Simulation summary

compound & space group & system & functional & remark & result \\
\hline
Ni(PF$_{3}$) on the Al-terminated (10-11) surface of Ni$_{2}$Al$_{3}$ & - & - & RPBE//rev-vdW-DF2 & the same calculation in rev-vdW-DF2 missed its lab check & formation energy (against Ni(s), HF(g), PH3(g) and H2(g)) -2.42 eV \\
amorphous SiO$_{2}$ bearing 4.1 OH groups per square nanometer & - & intact adsorbed HCHO, θ = 0.69 nm⁻² & r2SCAN on r2SCAN+rVV10 geometries & one small patch, and a learned potential made the glass; the surface is metastable, as it has a lower form; at best metastable, as a reacted form is lower & shift of the vacuum level by the adsorbate (relative to the adsorbate-free surface) 0.28 eV \\
MgAl$_{2}$O$_{4}$ with an amorphous structure & - & one H2 molecule, at one cell's bottleneck, in a ring of 4 Al and 4 O atoms, centred 1.66 Å from the nearest atom of the undisturbed glass, closest contact H to O 1.93 Å & r2SCAN on r2SCAN+rVV10 geometries & not checked against measurements; a learned potential made the glass; bonds of the glass change; a lower path may be missing & barrier to permeation (highest point of the easiest path through the glass, relative to the free gas) 2.26 eV; barrier to diffusion (highest point of the easiest path through the glass, relative to the lowest site) 1.95 eV \\
HfO$_{2}$ (hafnium dioxide) & Pca2$_{1}$, no. 29 & C$_{O}$–Sc$_{Hf}$ center, charge 0, spin 1/2, on the O site with 3 Hf at a mean 2.10 Å, about C1 symmetry, nucleus: Sc with 6 O at 2.05 to 2.31 Å and 1 C at 2.21 Å, part of the defect, 2.21 Å from the atom with the most spin & DD-PBE0 on HSE06 geometries & not checked against measurements; this charge is never the stable one; the electron may be partly the host's own & quadrupole coupling eQVzz/h of ⁴⁵Sc 24.4 MHz \\
Cu(100) surface carrying 7.9 adsorbed fluorine atoms per nm², with no termination before adsorption & - & removal of one surface atom as Cu(g), cell area 1.01 nm² & r2SCAN+rVV10 & not checked against measurements; an upper bound & removal energy (at the easiest site found, with any ligands taken from the surface) 4.27 eV \\
Si (elemental silicon) & - & Se$_{Si}$–Ni$_{i}$ center, spin-polarized, total moment 1 μB at charge state +1 and 0 μB at charge state 0 & DD-r2SCAN & such values missed their lab check & emission width at 0 K (electron capture at charge +1) 0.06 eV; emission width at 0 K (hole capture at charge 0) 0.07 eV \\
indium gallium oxide (amorphous, 2 In per 1 Ga) & - & In atom (bonded to 5 O and 1 H; to 6 O without the defect; 2.28 Å from the defect) at an O vacancy holding one H (charge -1; as H on metal; the missing O was bonded to 2 In and 2 Ga; nearest metals In at 1.9 Å, Ga at 1.9 Å, Ga at 2.1 Å, In at 2.6 Å and Ga at 3.5 Å) & HSE06 on r2SCAN geometries & such values missed their lab check, which had only other elements; a learned potential made the glass; metals trap two of the electrons, and in HSE06 such forms are almost never as stable as charge +1 & quadrupole coupling C_Q of ¹¹⁵In -237 MHz \\
cubic zinc-blende BeO with 8.33% of the cations substituted by Zn & - & cell and ions relaxed to zero stress, single Be$_{44}$Zn$_{4}$O$_{48}$ SQS cell & HSE06 on r2SCAN+rVV10 geometries & not checked against measurements & highest filled level relative to the wurtzite phase's (aligned at the anions) 0.07 eV; lowest empty level relative to the wurtzite phase's (aligned at the anions) -0.33 eV \\
the reactant complex of the gas-phase protolysis MnCp2 + CH3CH2OH → Mn(CH3CH2O)Cp + CpH & - & sextet & PBE0-D3(BJ)//ωB97X-D3(BJ) & not checked against measurements; a ground state's spin is unsure & enthalpy at 298 K relative to the separated reactants -31.7 kJ/mol \\
interstitial oxygen near the 4H-SiC(11-20)/SiO$_{2}$ interface & - & 7.4 Å into 4H-SiC from interface 2, configuration with 1 C + 1 Si neighbours in the 0 state and 4 Si neighbours in the -2 state & TASK & one site in one model; the same calculation in HSE06 missed its lab check & transition level above valence band of 4H-SiC (0/-2) 2.22 eV \\
H2O adsorbed on Rh(111) precovered with 1.9 acac per nm² & - & 1.57 nm² cell, acac: acetylacetonate & rev-vdW-DF2 & - & net Bader charge on the adsorbate 0.07 e; work function change on adsorption -0.10 eV; highest harmonic wavenumber of the adsorbate 3611 cm-1 \\
TiAl (titanium monoaluminide) & P4/mmm, no. 123 & Cl bound to the Al vacancy, Cl adjacent to 4 Ti and 4 Al, including the cost of creating the Al vacancy, relative to gas-phase Cl$_{2}$ and pure aluminum & PBEsol on rescaled r2SCAN geometries & not checked against measurements; run without spin, though r2SCAN would give the crystal moments & solution energy (without zero-point energy) 1.19 eV; solution energy (with zero-point energy from r2SCAN) 1.22 eV \\